compound & symmetry & theory & field gradient Vzz (Ba) [×10²¹ V/m²] & field gradient's asymmetry (Ba) & quadrupole coupling size (Ba) [MHz] & highest NQR line (Ba) [MHz] & field gradient Vzz (Ca) [×10²¹ V/m²] & field gradient's asymmetry (Ca) \\
\hline
trigonal ordered Ba0.5Ca0.5CuSi & P-3m1 & r²SCAN & -15.4 & 0.00 & 87.9 & 44.0 & -1.12 & 0.00 \\